We ran r2SCAN on Sr(NH2)2 (I41/amd) and found that its number of 2p electrons per nitrogen atom in filled states is 4.5, its DOS-weighted average of E − E_VBM over occupied N 2p states is -2.60 eV, its number of 1s electrons per hydrogen atom in filled states is 0.4 and its DOS-weighted average of E − E_VBM over occupied H 1s states is -5.78 eV. When BiB2O4F (P3_2) is calculated with r2SCAN, the number of 2p electrons per oxygen atom in filled states is 4.9, the DOS-weighted average of E − E_VBM over occupied O 2p states is -3.11 eV, the number of 2p electrons per fluorine atom in filled states is 5.6 and the DOS-weighted average of E − E_VBM over occupied F 2p states is -3.92 eV. We ran r2SCAN+U+rVV10 on CuCl2·2H2O (Pmna) and found that its number of 3p electrons per chlorine atom in filled states is 5.6 and its DOS-weighted average of E − E_VBM over occupied Cl 3p states is -1.39 eV. When Ba2Ni2Si (R-3m) is calculated with r2SCAN+rVV10, the number of 5p electrons per barium atom in filled states is 6.0, the barium 5p band centre (filled states only, Fermi level at zero) is -14.22 eV, the number of 3d electrons per nickel atom in filled states is 9.0, the nickel 3d band centre (filled states only, Fermi level at zero) is -2.02 eV, the number of 3p electrons per silicon atom in filled states is 3.6 and the silicon 3p band centre (filled states only, Fermi level at zero) is -3.40 eV. We ran r2SCAN+rVV10 on Ba4GaBi8 (Pmm2) and found that its number of 5p electrons per barium atom in filled states is 6.0, its barium 5p band centre (filled states only, Fermi level at zero) is -13.94 eV, its number of 4s electrons per gallium atom in filled states is 1.4, its gallium 4s band centre (filled states only, Fermi level at zero) is -5.83 eV, its number of 4p electrons per gallium atom in filled states is 2.1 and its number of 6s electrons per bismuth atom in filled states is 1.9. When C16H17NO4SZn (P2_1) is calculated with r2SCAN+rVV10, the number of 2p electrons per nitrogen atom in filled states is 3.6, the DOS-weighted average of E − E_VBM over occupied N 2p states is -4.65 eV, the number of 1s electrons per hydrogen atom in filled states is 0.7, the DOS-weighted average of E − E_VBM over occupied H 1s states is -5.85 eV, the number of 3d electrons per zinc atom in filled states is 9.9 and the DOS-weighted average of E − E_VBM over occupied Zn 3d states is -4.91 eV. We ran r2SCAN on Cs2CuCl2F4 (I4/mmm) and found that its number of 2p electrons per fluorine atom in filled states is 5.7 and its DOS-weighted average of E − E_VBM over occupied F 2p states is -2.60 eV. When rossite CaV2O6·4H2O is calculated with r2SCAN, the number of 3d electrons per vanadium atom in filled states is 2.9, the DOS-weighted average of E − E_VBM over occupied V 3d states is -2.94 eV, the number of 2p electrons per oxygen atom in filled states is 4.9, the DOS-weighted average of E − E_VBM over occupied O 2p states is -2.51 eV, the number of 1s electrons per hydrogen atom in filled states is 0.4 and the DOS-weighted average of E − E_VBM over occupied H 1s states is -6.47 eV. We ran r2SCAN on Na6CdO4 (P42/nmc) and found that its number of 4d electrons per cadmium atom in filled states is 10, its DOS-weighted average of E − E_VBM over occupied Cd 4d states is -6.26 eV, its number of 2p electrons per oxygen atom in filled states is 5.4 and its DOS-weighted average of E − E_VBM over occupied O 2p states is -0.81 eV. We ran r2SCAN on LaCeH2Se2 (P-6m2) and found that its number of 1s electrons per hydrogen atom in filled states is 1.1, its DOS-weighted average of E − E_VBM over occupied H 1s states is -3.38 eV, its number of 4p electrons per selenium atom in filled states is 4.5 and its DOS-weighted average of E − E_VBM over occupied Se 4p states is -3.04 eV. We ran r2SCAN+U on Cs2TlNiOF5 (I4mm) and found that its number of 5p electrons per cesium atom in filled states is 5.9, its DOS-weighted average of E − E_VBM over occupied Cs 5p states is -6.17 eV, its number of 6s electrons per thallium atom in filled states is 0.8, its DOS-weighted average of E − E_VBM over occupied Tl 6s states is -5.68 eV, its number of 6p electrons per thallium atom in filled states is 0.6 and its DOS-weighted average of E − E_VBM over occupied Tl 6p states is -4.41 eV. We ran r2SCAN on YCuAu (Cmcm) and found that its number of 4d electrons per yttrium atom in filled states is 2.2, its yttrium 4d band centre (filled states only, Fermi level at zero) is -2.60 eV, its number of 3d electrons per copper atom in filled states is 9.7, its copper 3d band centre (filled states only, Fermi level at zero) is -3.24 eV, its number of 5d electrons per gold atom in filled states is 9.6 and its gold 5d band centre (filled states only, Fermi level at zero) is -4.77 eV.